DFT results

SnSi3Ge4 (Pm, #6) by GFN1-xTB (tight binding) (remark: without LO-TO splitting) => highest optical phonon frequency at Γ 442 cm^-1
Zr3V2Zn (P4/mmm, #123) by PET-OMAD-S (machine-learned potential) (remark: not the ground state; without LO-TO splitting) => highest optical phonon frequency at Γ 222 cm^-1
Sr2Au2ZnSi5 (Amm2), +1% uniaxial strain along [100], other dimensions held by PBEsol (remark: without LO-TO splitting) => highest optical phonon frequency at Γ 345 cm^-1
NiCuTe (F-43m), at 5 GPa by LDA (remark: without LO-TO splitting) => highest optical phonon frequency at Γ 250 cm^-1